DFT results

Within r2SCAN, Ge3Si3Y2 in C2/m is found to have a density of states within about 0.4 eV of the Fermi energy of 0.326 states/eV per atom, a shear modulus (VRH average) of 60.68 GPa, a modulus of elasticity (Hill average) of 147.2 GPa, a polycrystalline Poisson's ratio ν (Hill average) of 0.213, a longitudinal wave velocity of the polycrystalline aggregate of 5.756 km s⁻¹ and an isotropic aggregate VS of 3.477 km s⁻¹.
Rb2Te5(110) surface in C2/m (13.5 Å film) was studied in sX-LDA, where its conduction band minimum below the vacuum level equals 2.90 eV.
Within PBEsol, anti-B-sesquioxide-type Mg3N2(100) surface (15.3 Å film) is found to have an E_surf of 1.52 J m⁻².
Within LDA, Ca5S4Se in C2/m (remark: doubtful: it includes the strain energy of another functional's geometry) is found to have an enthalpy of formation of -2.29 eV atom⁻¹.
Within PBEsol, the point defect In_Ca in BiCaIO2 in I4mm (1 in 5) (remark: doubtful: the moment doesn't fit the electron count, so bands are partly filled on this k-mesh) is found to have a total magnetic moment per cell of 0.853 μB and a maximum site-projected spin moment of 0.157 μB.
Within mBEEF, La4MoSeS2Te8 in Cm (remark: doubtful) is found to have a density of states within about 0.4 eV of the Fermi energy of 0.374 states/eV per atom.
The (100) surface of Pb4CdS5 in Immm (8.2 Å film) was studied in LDA, where its conduction band minimum below the vacuum level equals 3.66 eV.
The point defect Si_Ga (4-fold site) in FeGa4Sr in Pmma (1 in 16) was studied in PBEsol, where its density of states within about 0.4 eV of the Fermi energy equals 0.591 states/eV per atom, its spin polarisation in the vicinity of the Fermi level equals -12.40 % and its maximum site-projected spin moment equals 0.577 μB.
Within mBEEF, the point defect V_As^0 in Al3AsGaN3 in P3m1 (32-atom cell) is found to have a density of states within about 0.4 eV of the Fermi energy of 0.131 states/eV per atom.
Within HSE06, AsBiLa2 in R-3m is found to have a density of states within about 0.2 eV of the Fermi energy of 0.084 states/eV per atom.
The point defect N_Se in AgIn5S4Se4 in P-42m (1 in 8) was studied in r2SCAN, where its computed largest gap near EF equals 0.374 eV and its computed gap between the highest occupied and lowest unoccupied levels equals 0.374 eV.
N2U(111) surface in Fm-3m (12.1 Å film) was studied in HSE06, where its computed smallest valence-to-conduction band gap at the same k-point equals 1.793 eV.